HSE06 run on 4H-SiC, C-O pair (CSi–OC), 4H polytype, charge +1, spin 1/2, on the hexagonal site of C and the quasi-cubic site of Si, about Cs symmetry, nucleus: Si with 4 C at 1.87 to 1.93 Å, 3.04 Å from the atom with the most spin, mean of 2 alike finished: atomic spin population (Voronoi partitioning) = 0.018 electrons, spin-up minus spin-down s occupation in the atom's PAW sphere = 0.002 electrons, p-projected spin magnetization within the atom's PAW sphere = 0.006 electrons, Nd↑ − Nd↓ in the atom's PAW sphere = 0.002 electrons